Relaxed structures from a DFT study of an extra C atom in amorphous WN

They can include metastable forms, forms that only their symmetry keeps from distorting, and reference structures, such as a clean host or a free molecule. Many lattices were held, and may come from another functional. Learned potentials proposed many of the starting structures, and made any amorphous part.

A cell of the glass with one added C atom (1 C, 56 N and 56 W atoms), relaxed in r2SCAN:
113
Lattice="10.777 0.154 -0.0332 0.161 11.4438 -0.1716 -0.0337 -0.1687 10.7485" pbc="T T T"
N 3.697 0.191 -0.011
W 5.606 0.613 0.167
W 6.185 4.577 0.267
N 3.074 2.974 0.357
N 0.709 1.109 0.499
W 2.259 11.106 0.514
N 5.755 2.572 0.613
W 0.566 5.97 0.557
N 9.796 7.632 0.568
N 7.939 1.105 0.653
W 4.677 7.114 0.733
W 7.825 10.554 1.003
N 9.366 3.039 1.097
W 8.101 6.783 1.441
N 2.152 9.215 1.369
W 9.721 0.921 1.541
N 1.02 4.224 1.511
N 9.912 10.325 1.468
N 5.806 10.886 1.712
N 7.398 8.642 1.78
W 4.302 3.498 1.852
N 6.162 5.96 1.852
W 1.801 2.35 1.954
W 7.346 2.477 1.977
N 3.641 5.535 2.01
W 0.292 8.438 1.964
N 9.388 5.463 2.195
W 2.813 7.519 2.419
W 5.493 8.986 2.415
N 2.372 0.378 2.476
N 0.925 6.609 2.571
W 10.399 3.783 2.834
N 0.119 1.618 3.132
N 5.412 2.348 3.189
W 2.025 4.843 3.246
W 7.535 5.133 3.19
W 2.348 10.145 3.297
W 6.527 0.431 3.504
W 4.893 6.037 3.543
W 9.329 10.464 3.501
N 8.317 3.304 3.614
N 0.524 9.555 3.728
N 4.386 10.064 3.783
W 8.039 8.065 3.943
W 10.252 6.165 3.969
N 5.97 7.791 4.172
N 7.501 10.039 4.18
W 9.166 1.519 4.29
W 4.044 3.497 4.552
N 5.85 4.609 4.638
N 8.27 6.121 4.671
W 3.968 8.249 4.652
W 1.456 2.013 4.758
W 6.717 2.709 4.884
N 1.213 5.702 4.966
N 2.193 11.329 4.964
W 10.513 8.676 5.241
W 4.105 0.043 5.362
N 5.85 1.016 5.416
N 3.322 1.943 5.51
W 7.589 11.327 5.762
N 10.477 1.716 5.851
W 0.196 4.103 5.86
N 4.565 6.557 5.924
N 2.459 7.902 5.994
W 2.68 5.839 6.249
W 10.255 11.119 6.23
W 6.28 7.776 6.325
W 2.349 9.847 6.353
W 9.052 6.24 6.489
N 9.26 4.21 6.709
W 5.292 4.607 6.668
N 6.776 3.155 6.825
N 6.825 9.726 6.791
W 8.741 2.257 6.922
N 6.882 5.945 6.942
N 10.466 7.575 6.982
W 2.481 2.853 7.224
W 8.652 8.873 7.336
N 1.509 4.526 7.431
W 5.067 10.566 7.353
N 1.153 10.921 7.445
W 3.957 7.724 7.712
N 7.415 0.95 7.78
N 3.536 9.702 7.973
N 4.322 3.144 8.051
W 0.43 9.006 8.076
N 4.138 5.652 8.152
C 9.594 10.557 8.28
N 1.676 1.668 8.508
W 6.204 2.444 8.516
W 0.765 6.107 8.48
N 7.288 7.88 8.498
N 1.969 7.697 8.568
N 5.046 0.723 8.784
W 6.048 6.252 8.777
N 9.707 2.003 8.922
W 0.256 0.285 9.251
W 8.97 6.987 9.343
W 3.419 1.753 9.459
W 8.199 0.313 9.553
N 4.87 7.786 9.626
N 7.409 3.57 9.654
W 3.805 4.307 9.735
N 10.138 5.149 9.766
N 6.819 10.424 9.878
W 9.213 3.431 10.049
N 0.97 9.897 9.966
N 2.139 5.556 10.078
W 9.829 9.333 10.281
N 7.302 6.218 10.357
W 6.716 8.4 10.418
W 2.039 7.712 10.527

A cell of the glass with one added C atom (1 C, 56 N and 56 W atoms), relaxed in r2SCAN:
113
Lattice="10.777 0.154 -0.0332 0.161 11.4438 -0.1716 -0.0337 -0.1687 10.7485" pbc="T T T"
N 3.76 0.213 0.013
W 5.672 0.569 0.07
W 6.193 4.568 0.213
N 3.114 2.973 0.35
N 0.736 1.173 0.517
W 0.612 5.969 0.546
W 2.298 11.166 0.544
N 5.785 2.55 0.577
W 4.595 6.998 0.625
N 9.816 7.573 0.601
N 7.866 1.043 0.664
W 7.95 10.526 0.998
N 9.351 3.021 1.064
W 8.118 6.772 1.44
W 9.719 0.936 1.516
N 1.013 4.188 1.452
N 2.112 9.284 1.481
N 9.987 10.317 1.56
N 5.922 10.87 1.631
N 7.345 8.613 1.715
W 4.344 3.467 1.835
N 6.19 5.957 1.772
W 1.822 2.339 1.929
W 7.282 2.41 2.017
N 3.67 5.503 1.953
W 0.284 8.368 2.018
N 9.369 5.438 2.19
W 5.46 8.964 2.327
W 2.823 7.513 2.402
N 2.461 0.407 2.507
N 0.959 6.567 2.604
W 10.383 3.765 2.781
N 0.138 1.604 3.089
N 5.414 2.238 3.194
W 2.046 4.825 3.192
W 7.506 5.071 3.151
W 2.384 10.164 3.382
W 6.513 0.288 3.527
W 4.938 6.022 3.465
W 9.445 10.367 3.536
N 8.265 3.266 3.634
N 4.482 10.118 3.704
N 0.57 9.261 3.838
W 10.258 6.078 3.992
W 8.061 7.988 4.024
N 5.96 7.813 4.071
W 9.144 1.474 4.176
N 7.653 9.985 4.281
W 4.016 3.523 4.581
N 5.832 4.567 4.619
N 8.247 6.044 4.645
W 3.999 8.287 4.601
W 1.441 2.061 4.677
W 6.663 2.575 4.887
N 1.234 5.646 4.95
N 1.843 11.352 4.962
W 3.86 0.046 5.316
N 5.867 0.778 5.427
W 10.432 8.532 5.38
N 3.276 1.959 5.53
N 10.443 2.023 5.746
W 7.786 11.318 5.845
W 0.194 4.053 5.871
N 4.576 6.668 5.945
N 2.405 7.902 5.916
W 10.566 11.4 5.995
W 2.713 5.827 6.194
W 2.249 9.823 6.324
W 6.243 7.794 6.419
W 8.972 6.146 6.471
W 5.295 4.595 6.649
C 9.386 9.879 6.625
N 6.756 3.106 6.795
N 9.239 4.212 6.764
N 6.59 9.811 6.775
W 8.779 2.27 6.934
N 6.87 5.883 6.924
W 2.54 2.944 7.211
N 10.278 7.397 7.267
W 4.875 10.629 7.268
N 1.491 4.594 7.436
N 1.115 10.895 7.542
W 3.85 7.739 7.721
N 7.503 0.969 7.821
N 4.383 3.123 8.042
N 3.429 9.718 7.976
N 4.147 5.65 8.126
W 0.145 9.095 8.1
W 8.127 9.57 8.17
N 7.338 7.799 8.298
N 1.699 1.749 8.482
W 6.254 2.42 8.515
W 0.821 6.139 8.546
N 1.845 7.833 8.539
N 5.073 0.699 8.748
W 6.02 6.263 8.797
N 9.761 2.054 8.891
W 9.087 7.031 9.191
W 0.374 0.39 9.325
W 3.436 1.758 9.44
W 8.418 0.405 9.563
N 7.442 3.577 9.62
N 4.835 7.787 9.593
W 3.852 4.316 9.706
N 10.176 5.18 9.741
N 6.933 10.364 9.841
W 9.244 3.474 10.033
N 0.958 9.922 9.969
N 2.287 5.719 10.169
N 7.437 6.248 10.289
W 6.702 8.318 10.433
W 9.92 9.249 10.398
W 1.965 7.888 10.538

A cell of the glass with one added C atom (1 C, 56 N and 56 W atoms), relaxed in r2SCAN:
113
Lattice="10.855 -0.295 0.011 -0.2928 10.752 -0.0325 0.0084 -0.0346 11.2535" pbc="T T T"
W 1.861 2.883 0.084
W 8.294 7.673 0.154
N 1.188 10.314 0.335
N 6.904 9.123 0.38
W 4.708 3.605 0.554
N 6.145 2.055 0.766
W 5.459 7.974 0.998
W 10.232 9.246 1.045
N 0.282 2.019 1.085
N 0.67 7.278 1.068
N 3.419 1.998 1.184
W 1.088 5.297 1.323
W 6.413 5.607 1.327
W 6.513 0.105 1.368
N 8.614 3.008 1.379
N 8.427 5.879 1.427
N 3.55 7.413 1.454
W 9.254 1.026 1.757
N 8.608 8.401 2.15
N 5.32 4.166 2.409
W 9.925 6.927 2.412
W 3.654 5.541 2.541
W 1.947 7.889 2.482
W 6.97 2.667 2.642
W 9.385 4.365 2.593
W 0.714 2.872 2.84
N 6.143 7.743 2.828
N 2.106 4.378 2.874
N 0.251 9.078 2.857
N 3.165 9.627 2.932
W 3.873 0.854 2.954
N 5.964 0.912 3.228
N 1.884 1.166 3.213
W 5.24 9.545 3.429
C 9.828 1.356 3.67
W 0.3 0.113 3.843
N 7.912 4.286 3.955
W 1.042 5.846 4.024
W 7.584 8.225 3.989
W 7.89 0.506 4.065
N 10.638 3.84 4.136
N 4.68 5.932 4.31
N 3.987 2.5 4.442
W 5.229 3.992 4.495
N 1.725 7.793 4.543
N 9.09 9.491 4.49
W 10.546 7.961 4.804
W 2.895 9.409 4.903
N 6.478 9.733 5.068
W 2.397 1.297 5.22
W 8.651 5.782 5.245
W 3.328 6.656 5.389
W 7.609 2.894 5.524
W 10.283 2.332 5.55
N 2.039 5.119 5.641
N 7.263 7.063 5.601
N 0.587 0.864 5.816
N 10.639 6.12 5.797
W 3.176 3.541 6.048
N 8.579 1.143 6.135
N 6.278 4.391 6.166
W 9.545 10.314 6.218
N 3.468 -0.041 6.446
N 9.141 4.08 6.403
W 5.028 9.604 6.4
N 6.105 1.911 6.605
W 0.485 4.606 6.751
N 0.14 9.225 6.876
W 6.142 6.217 7.039
N 4.146 5.733 7.061
N 2.378 7.835 7.085
W 7.143 0.425 7.63
W 4.476 1.442 7.643
N 0.004 2.705 7.606
N 5.413 8.22 7.728
N 8.391 9.704 7.7
W 0.468 7.352 7.782
N 2.143 3.921 7.878
N 9.275 7.352 7.943
W 6.592 3.401 8.019
W 1.976 9.7 7.958
W 8.554 5.419 8.175
N 10.665 5.098 8.509
W 7.518 7.956 8.527
W 1.762 1.972 8.579
W 4.035 4.229 8.588
W 3.655 7.04 8.582
N 0.695 0.198 8.794
W 10.062 9.081 8.882
N 3.318 0.423 9.073
N 8.341 3.609 9.07
N 5.059 2.634 9.227
W 4.545 9.491 9.244
N 6.568 10.157 9.323
W 10.276 3.08 9.397
W 1.603 5.16 9.533
N 2.691 8.699 9.607
W 6.097 5.932 9.838
N 8.08 6.362 9.85
N 9.355 1.441 9.916
W 6.005 1.126 10.07
N 4.841 7.531 10.216
W 1.25 7.619 10.333
N 3.233 4.134 10.501
N 10.204 8.012 10.57
W 8.401 -0.253 10.715
W 0.19 0.913 10.673
W 7.873 2.677 10.809
N 0.334 4.335 10.938
N 6.521 4.277 11.004
W 3.014 0.485 11.075
W 3.68 6.05 11.173
N 4.615 10.512 11.183

A cell of the glass with one added C atom (1 C, 56 N and 56 W atoms), relaxed in r2SCAN:
113
Lattice="10.855 -0.295 0.011 -0.2928 10.752 -0.0325 0.0084 -0.0346 11.2535" pbc="T T T"
W 1.785 2.916 0.112
W 8.258 7.714 0.108
N 1.207 10.324 0.343
N 6.89 9.169 0.422
W 4.731 3.671 0.485
N 6.153 2.106 0.857
W 5.434 8.032 0.995
W 10.263 9.221 1.04
N 0.291 2.032 1.148
N 0.637 7.364 1.085
N 3.389 2.056 1.181
N 8.667 3.049 1.347
W 1.03 5.354 1.317
W 6.387 5.656 1.335
W 6.454 0.121 1.425
N 3.499 7.489 1.387
N 8.349 5.906 1.484
W 9.261 1.107 1.868
N 8.605 8.425 2.117
N 5.258 4.261 2.367
W 9.863 6.915 2.419
W 1.913 7.963 2.487
W 9.465 4.314 2.612
W 3.592 5.706 2.589
W 7.097 2.608 2.748
N 2.138 4.46 2.838
N 6.097 7.73 2.803
W 0.885 2.909 2.885
N 0.203 9.14 2.913
N 3.104 9.653 2.89
W 3.843 0.868 2.968
N 5.981 0.886 3.258
N 1.821 1.14 3.257
W 5.182 9.564 3.506
W 0.078 0.254 3.808
N 7.939 4.227 3.931
W 7.557 8.236 3.945
W 0.978 5.859 4.037
N 10.645 3.718 4.143
W 7.969 0.485 4.195
N 4.612 5.762 4.326
N 3.953 2.48 4.415
W 5.254 3.874 4.427
N 9.043 9.543 4.431
N 1.683 7.831 4.528
W 10.525 8.029 4.822
W 2.857 9.526 4.868
N 6.528 9.706 5.051
W 8.7 5.84 5.165
N 4.378 8.315 5.239
W 2.356 1.284 5.323
W 3.284 6.65 5.333
N 7.23 7.032 5.529
W 10.265 2.288 5.577
W 7.625 2.861 5.555
N 1.981 5.108 5.645
N 0.517 0.887 5.803
N 10.633 6.162 5.797
W 3.14 3.544 6.035
N 6.259 4.358 6.124
N 8.606 1.143 6.222
W 9.537 10.246 6.229
N 9.142 4.125 6.348
C 3.544 0.032 6.465
W 5.083 9.775 6.503
N 6.109 1.886 6.632
W 0.428 4.615 6.749
N 0.164 9.244 6.868
N 4.151 5.734 7.043
W 6.154 6.199 6.991
N 2.358 7.809 7.094
N -0.029 2.709 7.599
W 7.223 0.499 7.742
W 4.465 1.54 7.704
N 8.382 9.714 7.749
W 0.469 7.359 7.802
N 5.439 8.268 7.757
N 2.11 3.928 7.863
N 9.267 7.358 7.931
W 1.986 9.742 7.923
W 6.551 3.445 8.025
W 8.517 5.433 8.164
N 10.632 5.107 8.502
W 7.501 7.946 8.54
W 1.752 1.976 8.587
W 3.989 4.246 8.606
W 3.665 7.053 8.56
N 0.686 0.191 8.819
W 10.042 9.076 8.899
N 3.307 0.476 9.093
N 8.331 3.621 9.059
W 4.587 9.536 9.248
N 5.047 2.724 9.355
W 10.253 3.092 9.401
N 6.606 10.235 9.413
W 1.575 5.185 9.516
N 2.721 8.729 9.566
W 6.099 5.946 9.839
N 9.358 1.45 9.943
N 8.08 6.353 9.859
W 5.997 1.185 10.145
N 4.848 7.552 10.203
W 1.268 7.658 10.317
N 3.16 4.183 10.534
N 10.204 8.011 10.573
W 0.191 0.919 10.71
W 7.882 2.728 10.824
W 8.438 -0.168 10.854
N 0.312 4.377 10.946
N 6.556 4.315 11.024
W 3.012 0.528 11.084
W 3.661 6.094 11.152
N 4.609 10.538 11.221

A cell of the glass after its guest was taken out (56 N and 56 W atoms), relaxed in r2SCAN:
112
Lattice="10.855 -0.295 0.011 -0.2928 10.752 -0.0325 0.0084 -0.0346 11.2535" pbc="T T T"
W 1.886 2.967 0.066
W 8.268 7.724 0.093
N 1.185 10.346 0.348
N 6.89 9.167 0.44
W 4.649 3.57 0.666
N 6.13 2.104 0.865
W 5.436 8.004 1.002
W 10.255 9.246 1.04
N 0.308 2.059 1.116
N 0.72 7.363 1.098
N 3.387 1.995 1.233
N 8.66 3.059 1.325
W 1.051 5.36 1.304
W 6.436 5.641 1.307
W 6.399 0.094 1.411
N 8.373 5.918 1.445
N 3.508 7.485 1.437
W 9.253 1.124 1.859
N 8.617 8.419 2.108
N 5.32 4.311 2.418
W 9.91 6.929 2.402
W 9.482 4.303 2.597
W 3.619 5.654 2.554
W 1.938 7.99 2.564
W 7.095 2.598 2.752
W 0.872 2.888 2.845
N 6.094 7.722 2.814
N 2.128 4.448 2.855
N 0.2 9.129 2.916
W 3.789 0.822 3.047
N 5.961 0.861 3.236
N 1.777 1.074 3.195
N 3.08 9.628 3.157
W 5.146 9.521 3.559
W 0.044 0.269 3.787
N 7.944 4.212 3.917
W 7.577 8.229 3.925
W 0.984 5.832 4.027
N 10.639 3.705 4.14
W 7.941 0.5 4.176
N 4.606 5.727 4.323
N 3.949 2.415 4.443
W 5.232 3.829 4.448
N 9.024 9.562 4.4
N 1.691 7.787 4.56
W 10.52 8.05 4.835
N 6.545 9.7 5.037
W 8.707 5.827 5.141
N 4.443 8.284 5.219
W 2.233 1.255 5.261
W 3.32 6.64 5.328
W 2.796 9.474 5.272
W 7.612 2.842 5.539
N 7.243 7.021 5.513
W 10.247 2.29 5.59
N 1.999 5.094 5.633
N 0.421 0.85 5.809
N 10.62 6.165 5.793
W 3.05 3.43 6.047
N 6.235 4.338 6.115
N 8.601 1.103 6.197
W 9.515 10.137 6.246
N 9.119 4.126 6.352
W 5.131 9.795 6.479
N 6.091 1.796 6.617
W 0.421 4.63 6.721
N 0.187 9.255 6.87
N 4.156 5.798 7.034
W 6.167 6.201 6.971
N 2.417 7.945 7.029
W 4.391 1.447 7.635
N -0.055 2.738 7.603
N 5.493 8.311 7.747
W 7.242 0.526 7.766
W 0.515 7.394 7.782
N 8.394 9.738 7.814
N 2.099 3.95 7.854
N 9.317 7.368 7.948
W 1.978 9.842 7.893
W 6.553 3.437 7.983
W 8.547 5.452 8.151
W 4 4.281 8.54
N 10.669 5.132 8.493
W 7.53 7.935 8.534
W 1.727 2.001 8.556
W 3.699 7.098 8.554
N 0.657 0.249 8.813
W 10.072 9.091 8.925
N 8.31 3.644 9.039
N 3.299 0.495 9.099
N 5.044 2.678 9.136
W 4.596 9.566 9.213
W 10.233 3.115 9.411
N 6.596 10.285 9.438
W 1.603 5.213 9.517
N 2.762 8.756 9.541
W 6.088 5.974 9.811
N 8.088 6.345 9.85
N 9.34 1.478 9.961
W 5.971 1.225 10.123
N 4.861 7.572 10.201
W 1.312 7.689 10.313
N 3.286 4.177 10.48
N 10.236 8.012 10.591
W 0.184 0.971 10.727
W 7.834 2.778 10.816
W 8.426 -0.139 10.879
N 0.335 4.38 10.927
N 6.421 4.297 10.991
W 3.006 0.529 11.085
W 3.688 6.101 11.153
N 4.605 10.56 11.22
